Simulation summary

monoclinic DyTb2Cs3S6 [C2/m], magnesium on the terbium site (Mg_Tb), growth conditions giving the lowest defect formation energy by r2SCAN+rVV10 with HSE06 band edges -> formation energy in the +1 charge state with the Fermi level at the valence band maximum 0.99 eV, formation energy in the 0 charge state with the Fermi level at the valence band maximum 1.53 eV, formation energy in the -1 charge state with the Fermi level at the valence band maximum 2.18 eV
trigonal ordered AgIn0.5Ga0.5O2 [P-3m1], interstitial hydrogen atom (H_i) by DFT-HSE06 -> (0/+1) level relative to the valence band maximum 1.70 eV, (0/+1) level's depth below the conduction band minimum 0.05 eV